Computed values

Calculations on the CsCl-type NiAl(110) / 15.5 O atoms per nm² / CsCl-type NiAl(110) junction (listed from the bottom up, close-packed rows parallel) with LAK + Landauer transport (remark: the same calculation in r2SCAN missed its lab check on sharp joins of pure metals; an idealized interface; a lower structure may exist) yield a specific resistance (resistance × area) of 9.97 fΩ m², an average electron reflection coefficient of 91.1 % and an area-normalised Landauer conductance, G/A of 0.09142 ×10¹⁵ S/m².

With r2SCAN + Landauer transport, we obtain for the fcc Rh(111) / Si-terminated fluorite NiSi2(111) junction (listed from the bottom up, matched at 13:7 surface cells, strained by up to 2%, each crystal's close-packed rows turned from the last one's by 5°) (remark: this method missed its lab check on sharp joins of pure metals; an idealized interface; it has moments that may be an artifact) a specific resistance (resistance × area) of 2.53 fΩ m², a mean electron reflection probability for incidence from the lower Rh of 87.0 %, a mean electron reflection probability for incidence from the upper NiSi2 of 55.9 % and an area-normalised Landauer conductance, G/A of 0.2822 ×10¹⁵ S/m².

Calculations on the fcc Rh(111) / 7 atomic planes of Ta-terminated rock-salt TaN(111) / fcc Cu(111) junction (stack listed bottom to top, 12:9:13 surface unit cells, maximum strain 1.2%, twist between close-packed rows of successive crystals 30° then 14°) with PBEsol + Landauer transport (remark: the same calculation in r2SCAN missed its lab check on sharp joins of pure metals; an idealized interface; a layer is distorted or partly rebuilt; a lower structure may exist) yield a specific resistance (resistance × area) of 2.34 fΩ m², a mean electron reflection probability for incidence from the lower Rh of 85.2 %, a R̄ (incident from top Cu) of 70.2 % and an area-normalised Landauer conductance, G/A of 0.3315 ×10¹⁵ S/m².

Calculations on the Σ19 (331)[1-10] symmetric tilt grain boundary in CsCl-type RuAl with PBEsol + Landauer transport (remark: the same calculation in r2SCAN missed its lab check on pure metals' clean boundaries) yield a specific resistance (resistance × area) of 1.02 fΩ m², an average electron reflection coefficient of 58.4 % and an area-normalised Landauer conductance, G/A of 0.5707 ×10¹⁵ S/m².

With r2SCAN + Landauer transport, we obtain for the Ir(fcc)/W(bcc, 4 ML)/Ir(fcc) stack in the (111)/(110)/(111) orientation (stack listed bottom to top, 15:14:15 surface unit cells, maximum strain 1.8%, twist between close-packed rows of successive crystals 11° then 11°, leads aligned) (remark: this method missed its lab check on sharp joins of pure metals; an idealized interface) a specific resistance (resistance × area) of 2.10 fΩ m², an average electron reflection coefficient of 79.8 % and an area-normalised Landauer conductance, G/A of 0.3798 ×10¹⁵ S/m².

With r2SCAN + Landauer transport, we obtain for fcc-Al Σ9(221) GB (symmetric tilt, [1-10] axis) (remark: this method missed its lab check) a specific resistance (resistance × area) of 0.388 fΩ m², an average electron reflection coefficient of 35.0 % and an area-normalised Landauer conductance, G/A of 0.9005 ×10¹⁵ S/m².

Calculations on the Σ29 (730)[001] symmetric tilt grain boundary in fcc Cu with LAK + Landauer transport (remark: the same calculation in r2SCAN missed its lab check) yield a specific resistance (resistance × area) of 0.154 fΩ m², an average electron reflection coefficient of 15.0 % and an area-normalised Landauer conductance, G/A of 0.9768 ×10¹⁵ S/m².

Calculations on the asymmetric 41.0° grain boundary (1 -11 7)/(3 -3 1) (Σ57) in fcc Rh with r2SCAN + Landauer transport (remark: this method missed its lab check) yield a specific resistance (resistance × area) of 0.432 fΩ m², a 1 − T̄ for electrons incident from the (1 -11 7) grain (T̄ = mean transmission probability) of 50.7 %, a 1 − T̄ for electrons incident from the (3 -3 1) grain (T̄ = mean transmission probability) of 49.3 % and an area-normalised Landauer conductance, G/A of 1.157 ×10¹⁵ S/m².